monoclinic P21/c phase of ZrO2 with 12.5% of its cations replaced by cerium atoms grouped on neighbouring sites, fully relaxed Zr28Ce4O64 supercell / HSE06 on r²SCAN+rVV10 geometries (remark: not checked against measurements) / HOMO energy relative to the polar Pca2_1 phase, anion-aligned: -0.04 eV / E_CBM − E_CBM(polar Pca21 phase), aligned at the anions: 0.05 eV
P42/nmc-phase Hf0.5Zr0.5O2 whose cation sites are 6.25% Ca and whose O sites are 3.12% vacant, the vacancies compensating the dopant, stress-free, Hf15Zr15Ca2O62 SQS supercell, one configuration / HSE06 on r²SCAN+rVV10 geometries (remark: not checked against measurements; the tetragonal cell is distorted, and is tetragonal only on average) / HOMO energy relative to the polar Pca2_1 phase, anion-aligned: -0.02 eV / E_CBM − E_CBM(polar Pca21 phase), aligned at the anions: 0.49 eV
monoclinic ZrO2 (P21/c) alloyed with Sn at 18.8% of the metal sites, stress-free, Zr26Sn6O64 SQS supercell, one configuration / HSE06 on r²SCAN+rVV10 geometries (remark: not checked against measurements) / HOMO energy relative to the polar Pca2_1 phase, anion-aligned: 0.05 eV / E_CBM − E_CBM(polar Pca21 phase), aligned at the anions: -0.09 eV
antipolar orthorhombic Hf0.5Zr0.5O2 (space group Pbca) in which yttrium and gallium substitute for 6.25% and 6.25% of the cations, respectively, and 3.12% of the oxygen sites are left empty to compensate, stress-free, Hf14Zr14Y2Ga2O62 SQS supercell, one configuration / HSE06 on r²SCAN+rVV10 geometries (remark: not checked against measurements) / HOMO energy relative to the polar Pca2_1 phase, anion-aligned: -0.08 eV / E_CBM − E_CBM(polar Pca21 phase), aligned at the anions: 0.05 eV
antipolar orthorhombic ZrO2 (space group Pbca) in which lanthanum and gallium substitute for 6.25% and 6.25% of the cations, respectively, and 3.12% of the oxygen sites are left empty to compensate, stress-free, Zr28La2Ga2O62 SQS supercell, one configuration / HSE06 on r²SCAN+rVV10 geometries (remark: not checked against measurements; the polar phase is strongly distorted) / HOMO energy relative to the polar Pca2_1 phase, anion-aligned: -0.01 eV / E_CBM − E_CBM(polar Pca21 phase), aligned at the anions: 0.09 eV
B-doped antipolar orthorhombic Pbca Hf0.5Zr0.5O2 with 12.5% B on the cation sites and 3.12% charge-compensating O vacancies on the O sites, stress-free, Hf14Zr14B4O62 SQS supercell, one configuration / HSE06 on r²SCAN+rVV10 geometries (remark: not checked against measurements) / HOMO energy relative to the polar Pca2_1 phase, anion-aligned: -0.07 eV / E_CBM − E_CBM(polar Pca21 phase), aligned at the anions: -0.01 eV
tetragonal (P42/nmc) Hf0.5Zr0.5O2 with Ce on 25% of the cation sites, stress-free, one quasi-random Hf12Zr12Ce8O64 cell / HSE06 on r²SCAN+rVV10 geometries (remark: not checked against measurements) / HOMO energy relative to the polar Pca2_1 phase, anion-aligned: -0.08 eV / E_CBM − E_CBM(polar Pca21 phase), aligned at the anions: -0.01 eV
Mn-doped antipolar orthorhombic Pbca ZrO2 with 9.38% Mn on the cation sites and 4.69% charge-compensating O vacancies on the O sites, stress-free, Zr29Mn3O61 SQS supercell, one configuration / HSE06 on r²SCAN+rVV10 geometries (remark: not checked against measurements; a more distorted form of the stress-free polar phase is lower) / HOMO energy relative to the polar Pca2_1 phase, anion-aligned: 0.10 eV / E_CBM − E_CBM(polar Pca21 phase), aligned at the anions: 0.10 eV
antipolar orthorhombic (Pbca) Hf0.5Zr0.5O2 with Dy on 12.5% of the cation sites and compensating vacancies on 3.12% of the O sites, stress-free, one quasi-random Hf14Zr14Dy4O62 cell / HSE06 on r²SCAN+rVV10 geometries (remark: not checked against measurements; 4f levels left out) / HOMO energy relative to the polar Pca2_1 phase, anion-aligned: -0.07 eV / E_CBM − E_CBM(polar Pca21 phase), aligned at the anions: -0.06 eV
Sm-doped antipolar orthorhombic Pbca HfO2 with 18.8% Sm on the cation sites and 4.69% charge-compensating O vacancies on the O sites, stress-free, Hf26Sm6O61 SQS supercell, one configuration / HSE06 on r²SCAN+rVV10 geometries (remark: not checked against measurements; the polar phase is strongly distorted; a more distorted form of the stress-free antipolar phase is lower; 4f levels left out) / HOMO energy relative to the polar Pca2_1 phase, anion-aligned: -0.04 eV / E_CBM − E_CBM(polar Pca21 phase), aligned at the anions: 0.02 eV
antipolar orthorhombic (Pbca) Hf0.5Zr0.5O2 with Gd on 6.25% of the cation sites, Ga on 6.25% of the cation sites and compensating vacancies on 3.12% of the O sites, stress-free, one quasi-random Hf14Zr14Gd2Ga2O62 cell / HSE06 on r²SCAN+rVV10 geometries (remark: not checked against measurements; 4f levels left out) / HOMO energy relative to the polar Pca2_1 phase, anion-aligned: -0.09 eV / E_CBM − E_CBM(polar Pca21 phase), aligned at the anions: -0.14 eV
Sc/F co-substituted tetragonal HfO2 of space group P42/nmc, with Sc on 6.25% of cation sites and F on 3.12% of anion sites, stress-free, Hf30Sc2O62F2 SQS supercell, one configuration / HSE06 on r²SCAN+rVV10 geometries (remark: not checked against measurements) / HOMO energy relative to the polar Pca2_1 phase, anion-aligned: -0.14 eV / E_CBM − E_CBM(polar Pca21 phase), aligned at the anions: 0.13 eV
niobium and nitrogen co-doped monoclinic HfO2 (P21/c) with cation-site and anion-site dopant fractions of 12.5% and 6.25% respectively, stress-free, Hf28Nb4O60N4 SQS supercell, one configuration / HSE06 on r²SCAN+rVV10 geometries (remark: not checked against measurements) / HOMO energy relative to the polar Pca2_1 phase, anion-aligned: -0.18 eV / E_CBM − E_CBM(polar Pca21 phase), aligned at the anions: 0.03 eV
tetragonal (P42/nmc) Hf0.5Zr0.5O2 with Cd on 6.25% of the cation sites and compensating vacancies on 3.12% of the O sites, stress-free, one quasi-random Hf15Zr15Cd2O62 cell / HSE06 on r²SCAN+rVV10 geometries (remark: not checked against measurements; the tetragonal cell is distorted, and is tetragonal only on average) / HOMO energy relative to the polar Pca2_1 phase, anion-aligned: -0.10 eV / E_CBM − E_CBM(polar Pca21 phase), aligned at the anions: 0.45 eV
Sc-Ta co-doped Pbcn ZrO2 (12.5 cat.% Sc, 12.5 cat.% Ta), stress-free, Zr24Sc4Ta4O64 SQS supercell, one configuration / HSE06 on r²SCAN+rVV10 geometries (remark: not checked against measurements) / HOMO energy relative to the polar Pca2_1 phase, anion-aligned: -0.35 eV / E_CBM − E_CBM(polar Pca21 phase), aligned at the anions: 0.22 eV
Gd-Ta co-doped m-HfO2 (P21/c), 3.12 cat% Gd and 3.12 cat% Ta, stress-free, Hf30GdTaO64 SQS supercell, one configuration / HSE06 on r²SCAN+rVV10 geometries (remark: not checked against measurements; 4f levels left out) / HOMO energy relative to the polar Pca2_1 phase, anion-aligned: 0.02 eV / E_CBM − E_CBM(polar Pca21 phase), aligned at the anions: -0.07 eV
scandium and fluorine co-doped monoclinic ZrO2 (P21/c) with cation-site and anion-site dopant fractions of 6.25% and 3.12% respectively, stress-free, Zr30Sc2O62F2 SQS supercell, one configuration / HSE06 on r²SCAN+rVV10 geometries (remark: not checked against measurements) / HOMO energy relative to the polar Pca2_1 phase, anion-aligned: -0.01 eV / E_CBM − E_CBM(polar Pca21 phase), aligned at the anions: -0.25 eV
tetragonal (P42/nmc) ZrO2 with Co on 9.38% of the cation sites and compensating vacancies on 4.69% of the O sites, stress-free, one quasi-random Zr29Co3O61 cell / HSE06 on r²SCAN+rVV10 geometries (remark: not checked against measurements) / HOMO energy relative to the polar Pca2_1 phase, anion-aligned: 0.01 eV / E_CBM − E_CBM(polar Pca21 phase), aligned at the anions: 0.03 eV
tin-doped ZrO2, antipolar orthorhombic phase (Pbca), dopant concentration 25% of cation sites, stress-free, Zr24Sn8O64 SQS supercell, one configuration / HSE06 on r²SCAN+rVV10 geometries (remark: not checked against measurements) / HOMO energy relative to the polar Pca2_1 phase, anion-aligned: -0.07 eV / E_CBM − E_CBM(polar Pca21 phase), aligned at the anions: -0.19 eV
Cd-doped antipolar orthorhombic Pbca ZrO2 with 3.12% Cd on the cation sites and 1.56% charge-compensating O vacancies on the O sites, stress-free, Zr31CdO63 SQS supercell, one configuration / HSE06 on r²SCAN+rVV10 geometries (remark: not checked against measurements) / HOMO energy relative to the polar Pca2_1 phase, anion-aligned: -0.11 eV / E_CBM − E_CBM(polar Pca21 phase), aligned at the anions: 0.02 eV
Co-doped antipolar orthorhombic Pbca HfO2 with 9.38% Co on the cation sites and 4.69% charge-compensating O vacancies on the O sites, stress-free, Hf29Co3O61 SQS supercell, one configuration / HSE06 on r²SCAN+rVV10 geometries (remark: not checked against measurements) / HOMO energy relative to the polar Pca2_1 phase, anion-aligned: -0.21 eV / E_CBM − E_CBM(polar Pca21 phase), aligned at the anions: 0.11 eV
monoclinic Hf0.5Zr0.5O2, space group P21/c, doped with cadmium (9.38% of cation sites) and containing 4.69% compensating oxygen vacancies, stress-free, Zr15Hf14Cd3O61 SQS supercell, one configuration / HSE06 on r²SCAN+rVV10 geometries (remark: not checked against measurements; the polar phase is strongly distorted; a more distorted form of the stress-free polar phase is lower) / HOMO energy relative to the polar Pca2_1 phase, anion-aligned: -0.03 eV / E_CBM − E_CBM(polar Pca21 phase), aligned at the anions: -0.25 eV
monoclinic HfO2, space group P21/c, doped with cobalt (3.12% of cation sites) and containing 1.56% compensating oxygen vacancies, stress-free, Hf31CoO63 SQS supercell, one configuration / HSE06 on r²SCAN+rVV10 geometries (remark: not checked against measurements) / HOMO energy relative to the polar Pca2_1 phase, anion-aligned: 0.02 eV / E_CBM − E_CBM(polar Pca21 phase), aligned at the anions: 0.18 eV
tetragonal (P42/nmc) Hf0.5Zr0.5O2 with In on 12.5% of the cation sites and compensating vacancies on 3.12% of the O sites, stress-free, one quasi-random Hf14Zr14In4O62 cell / HSE06 on r²SCAN+rVV10 geometries (remark: not checked against measurements) / HOMO energy relative to the polar Pca2_1 phase, anion-aligned: -0.07 eV / E_CBM − E_CBM(polar Pca21 phase), aligned at the anions: 0.01 eV
Pbca-phase ZrO2:Sn (Sn on 3.12% of cation sites) containing uncompensated vacancies on 3.12% of O sites, stress-free, Zr31SnO62 SQS supercell, one configuration / HSE06 on r²SCAN+rVV10 geometries (remark: not checked against measurements) / HOMO energy relative to the polar Pca2_1 phase, anion-aligned: 0.32 eV / E_CBM − E_CBM(polar Pca21 phase), aligned at the anions: -0.04 eV
antipolar orthorhombic Pbca ZrO2 with cation fractions of 6.25% lanthanum and 6.25% niobium, stress-free, Zr28La2Nb2O64 SQS supercell, one configuration / HSE06 on r²SCAN+rVV10 geometries (remark: not checked against measurements) / HOMO energy relative to the polar Pca2_1 phase, anion-aligned: -0.05 eV / E_CBM − E_CBM(polar Pca21 phase), aligned at the anions: -0.10 eV
In-doped antipolar orthorhombic Pbca ZrO2 with 6.25% In on the cation sites and 1.56% charge-compensating O vacancies on the O sites, stress-free, Zr30In2O63 SQS supercell, one configuration / HSE06 on r²SCAN+rVV10 geometries (remark: not checked against measurements) / HOMO energy relative to the polar Pca2_1 phase, anion-aligned: -0.11 eV / E_CBM − E_CBM(polar Pca21 phase), aligned at the anions: -0.13 eV
Zn-doped antipolar orthorhombic Pbca HfO2 with 9.38% Zn on the cation sites and 4.69% charge-compensating O vacancies on the O sites, stress-free, Hf29Zn3O61 SQS supercell, one configuration / HSE06 on r²SCAN+rVV10 geometries (remark: not checked against measurements) / HOMO energy relative to the polar Pca2_1 phase, anion-aligned: -0.15 eV / E_CBM − E_CBM(polar Pca21 phase), aligned at the anions: -0.10 eV
orthorhombic antipolar HfO2 (space group No. 61, Pbca) containing uncompensated oxygen vacancies on 3.12% of the O sublattice, fully relaxed Hf32O62 supercell / HSE06 on r²SCAN+rVV10 geometries (remark: not checked against measurements) / HOMO energy relative to the polar Pca2_1 phase, anion-aligned: -0.03 eV / E_CBM − E_CBM(polar Pca21 phase), aligned at the anions: 0.06 eV
aluminum and fluorine co-doped monoclinic ZrO2 (P21/c) with cation-site and anion-site dopant fractions of 12.5% and 6.25% respectively, stress-free, Zr28Al4O60F4 SQS supercell, one configuration / HSE06 on r²SCAN+rVV10 geometries (remark: not checked against measurements; the polar phase is strongly distorted; a more distorted form of the stress-free polar phase is lower) / HOMO energy relative to the polar Pca2_1 phase, anion-aligned: 0.05 eV / E_CBM − E_CBM(polar Pca21 phase), aligned at the anions: -0.21 eV
cerium-doped Hf0.5Zr0.5O2, antipolar orthorhombic phase (Pbca), dopant concentration 6.25% of cation sites, stress-free, Hf15Zr15Ce2O64 SQS supercell, one configuration / HSE06 on r²SCAN+rVV10 geometries (remark: not checked against measurements) / HOMO energy relative to the polar Pca2_1 phase, anion-aligned: -0.11 eV / E_CBM − E_CBM(polar Pca21 phase), aligned at the anions: 0.02 eV
tetragonal (P42/nmc) ZrO2 with Al on 12.5% of the cation sites and Ta on 12.5% of the cation sites, stress-free, one quasi-random Zr24Al4Ta4O64 cell / HSE06 on r²SCAN+rVV10 geometries (remark: not checked against measurements; the tetragonal cell is distorted, and is tetragonal only on average) / HOMO energy relative to the polar Pca2_1 phase, anion-aligned: -0.16 eV / E_CBM − E_CBM(polar Pca21 phase), aligned at the anions: 0.00 eV